DFT results

According to r²SCAN, an In atom (bonded to 6 O; 3.18 Å from the defect) at an O vacancy (charge 0; the missing O was bonded to 3 In; nearest metals In at 2.3 Å, In at 2.3 Å, In at 2.4 Å, In at 2.8 Å and In at 3.2 Å) in amorphous In-Zn oxide (In:Zn = 5:1) (remark: not checked against measurements; a learned potential made the glass; with the core hole its sign may differ) has an initial-state In 1s core-level binding energy shift relative to the In average in the defect-free film of -0.21 eV and an initial-state In 1s core-level shift (CLS) from the same atom's binding energy in the pristine structure of 0.08 eV.
At the r²SCAN level, an In atom (with a share of the trapped electrons; neighbours O at 2.10, 2.25, 2.26 and 2.44 Å; nearest metal In at 3.04 Å; 1.68 Å from the defect) at an O vacancy (charge 0; the missing O was bonded to 4 In; nearest metals In at 1.7 Å, In at 2.3 Å, In at 2.6 Å, In at 2.7 Å and Ga at 2.9 Å) in amorphous In-Ga mixed oxide with a molar In-to-Ga ratio of 3:1 (remark: not checked against measurements; a learned potential made the glass; it may ionize in a larger cell; with the core hole its sign may differ) shows an initial-state In 1s core-level binding energy shift relative to the In average in the defect-free film of 0.20 eV and an initial-state In 1s core-level shift (CLS) from the same atom's binding energy in the pristine structure of 0.35 eV.
According to r²SCAN, an In atom (bonded to 5 O; to 6 O without the defect; 2.48 Å from the defect) at an O vacancy (charge 0; the missing O was bonded to 3 In; nearest metals In at 1.7 Å, In at 2.3 Å, In at 2.5 Å, In at 3.0 Å and In at 3.2 Å) in amorphous In-Zn mixed oxide with a molar In-to-Zn ratio of 2:1 (remark: not checked against measurements; a learned potential made the glass; the structure isn't a minimum in HSE06; with the core hole its sign may differ) has an initial-state In 1s core-level binding energy shift relative to the In average in the defect-free film of 0.24 eV and an initial-state In 1s core-level shift (CLS) from the same atom's binding energy in the pristine structure of 0.36 eV.
According to r²SCAN, an In atom (bonded to 6 O; 2.81 Å from the defect) at interstitial H (charge -1; as a hydroxyl; nearest metals In at 2.3 Å, Zn at 2.3 Å, Zn at 2.6 Å, In at 2.7 Å and In at 2.8 Å) in non-crystalline In–Ga–Zn oxide with [In]:[Ga]:[Zn] = 3:1:1 (remark: not checked against measurements; a learned potential made the glass; it may ionize in a larger cell; metals trap two of the electrons, and in HSE06 such forms are almost never as stable as charge +1; without the cell's charged background, about 0.2 eV higher per unit of positive charge; with the core hole its sign may differ) has an initial-state In 1s core-level binding energy shift relative to the In average in the defect-free film of -0.45 eV and an initial-state In 1s core-level shift (CLS) from the same atom's binding energy in the pristine structure of -0.21 eV.
At the r²SCAN level, an In atom (bonded to 5 O; 3.90 Å from the defect) at an O vacancy with one H 2.1 Å away (charge -1; as H on metal; the missing O was bonded to 2 Ga and 1 Zn; the metals nearest to the vacant site are Ga at 1.6 Å, Zn at 1.9 Å, Ga at 1.9 Å, Ga at 2.7 Å and Zn at 3.4 Å) in non-crystalline In–Ga–Zn oxide with [In]:[Ga]:[Zn] = 2:1:1 (remark: not checked against measurements; a learned potential made the glass; it may ionize in a larger cell; metals trap two of the electrons, and in HSE06 such forms are almost never as stable as charge +1; without the cell's charged background, about 0.2 eV higher per unit of positive charge; with the core hole its sign may differ) shows an initial-state In 1s core-level binding energy shift relative to the In average in the defect-free film of 0.15 eV and an initial-state In 1s core-level shift (CLS) from the same atom's binding energy in the pristine structure of 0.04 eV.
According to r²SCAN, an In atom (bonded to 6 O; 3.08 Å from the defect) at interstitial H (charge -1; as H on metal; nearest metals In at 1.9 Å, In at 2.2 Å, In at 2.7 Å, In at 2.8 Å and Ga at 2.9 Å) in amorphous In-Ga-Zn oxide (In:Ga:Zn = 3:2:1) (remark: not checked against measurements; a learned potential made the glass; usually not the lowest form at this charge; without the cell's charged background, about 0.2 eV higher per unit of positive charge; with the core hole its sign may differ) has an initial-state In 1s core-level binding energy shift relative to the In average in the defect-free film of 0.10 eV and an initial-state In 1s core-level shift (CLS) from the same atom's binding energy in the pristine structure of 0.20 eV.
At the r²SCAN level, an In atom (bonded to 6 O; 2.87 Å from the defect) at interstitial H (charge +1; as a hydroxyl; nearest metals Ga at 2.5 Å, In at 2.6 Å, Ga at 2.7 Å, In at 2.9 Å and Ga at 2.9 Å) in amorphous In-Ga-Zn oxide (In:Ga:Zn = 2:3:1) (remark: not checked against measurements; a learned potential made the glass; without the cell's charged background, about 0.2 eV higher per unit of positive charge; with the core hole its sign may differ) shows an initial-state In 1s core-level binding energy shift relative to the In average in the defect-free film of 0.06 eV and an initial-state In 1s core-level shift (CLS) from the same atom's binding energy in the pristine structure of -0.05 eV.
At the r²SCAN level, an In atom (bonded to 5 O; 2.94 Å from the defect) at interstitial H (charge -1; as a hydroxyl; nearest metals In at 2.6 Å, In at 2.7 Å, In at 2.9 Å, In at 3.2 Å and In at 3.2 Å) in In2O3 in the amorphous phase (remark: not checked against measurements; a learned potential made the glass; metals trap two of the electrons, and in HSE06 such forms are almost never as stable as charge +1; includes a lasting rearrangement of the glass; without the cell's charged background, about 0.2 eV higher per unit of positive charge; with the core hole its sign may differ) shows an initial-state In 1s core-level binding energy shift relative to the In average in the defect-free film of -0.13 eV and an initial-state In 1s core-level shift (CLS) from the same atom's binding energy in the pristine structure of 0.29 eV.